| formula | space group | method | result |
|---|---|---|---|
| Pt₃GeBi₅ | P31m, no. 157 | r2SCAN+rVV10 | Fermi-level DOS including spin-orbit effects 0.41 per eV per atom |
| GaAlBi2 | I-42d | r2SCAN+rVV10 | Fermi-level DOS including spin-orbit effects 0.03 per eV per atom |
| Bi3Se2S2 | C2/m | r2SCAN+rVV10 | Fermi-level DOS including spin-orbit effects 0.35 per eV per atom |
| YbPt(CO₃)₂ | P1̄, no. 2 | r2SCAN | Fermi-level DOS including spin-orbit effects 0.69 per eV per atom |
| Pd4Cu2Au3 | C2/m | r2SCAN | Fermi-level DOS including spin-orbit effects 0.40 per eV per atom |
| Mg₃Pt₁₂In | P4/mmm, no. 123 | r2SCAN | Fermi-level DOS including spin-orbit effects 0.92 per eV per atom |
| MnCu₁₅Au₄ | P4/mmm, no. 123 | r2SCAN | Fermi-level DOS including spin-orbit effects 0.31 per eV per atom |
| La₃Ni₄Sn₂ | C2/m, no. 12 | r2SCAN | Fermi-level DOS including spin-orbit effects 0.58 per eV per atom |
| CsPtGa | Cmme, no. 67 | r2SCAN+rVV10 | Fermi-level DOS including spin-orbit effects 0.41 per eV per atom |
| Sr₂Au₃SnGe₄ | P4̄m2, no. 115 | r2SCAN | Fermi-level DOS including spin-orbit effects 0.29 per eV per atom |
| Sr₂NiPtZn₆ | Fm3̄m, no. 225 | r2SCAN | Fermi-level DOS including spin-orbit effects 0.31 per eV per atom |
| LaIn₂Pb | P4/mmm, no. 123 | r2SCAN | Fermi-level DOS including spin-orbit effects 0.54 per eV per atom |
| ScHf₂Al₃ | Imma, no. 74 | r2SCAN | Fermi-level DOS including spin-orbit effects 0.69 per eV per atom; cohesive energy with SOC 4.88 eV per atom |
| CuGa2Te4 | P-42m | r2SCAN+rVV10 | Fermi-level DOS including spin-orbit effects 0.46 per eV per atom |
| CsUTe2F | P21/m | r2SCAN+rVV10 | Fermi-level DOS including spin-orbit effects 0.53 per eV per atom |
| UScPo3 | Cmcm | r2SCAN+rVV10 | Fermi-level DOS including spin-orbit effects 0.16 per eV per atom |
| Zr₂IrCu | P2₁/m, no. 11 | r2SCAN | Fermi-level DOS including spin-orbit effects 0.47 per eV per atom; cohesive energy with SOC 6.00 eV per atom |
| IrCu₂Zn₈ | Immm, no. 71 | r2SCAN | Fermi-level DOS including spin-orbit effects 0.25 per eV per atom; cohesive energy with SOC 2.50 eV per atom |
| V₃Pt₅ | P4/mmm, no. 123 | r2SCAN | Fermi-level DOS including spin-orbit effects 0.70 per eV per atom; cohesive energy with SOC 5.53 eV per atom |
| Sr₆RhPt₂ | P3̄1m, no. 162 | r2SCAN | Fermi-level DOS including spin-orbit effects 0.47 per eV per atom |
| La₂Ir₄InSb₃ | P4̄m2, no. 115 | r2SCAN | Fermi-level DOS including spin-orbit effects 0.62 per eV per atom |
| Sr₂Pt₃Zn | P6₃/mmc, no. 194 | r2SCAN | Fermi-level DOS including spin-orbit effects 0.44 per eV per atom |
| SrAu₂In₄ | Cmmm, no. 65 | r2SCAN | Fermi-level DOS including spin-orbit effects 0.31 per eV per atom |
| Nd₂ReC₂ | Pnma, no. 62 | r2SCAN | Fermi-level DOS including spin-orbit effects 0.37 per eV per atom |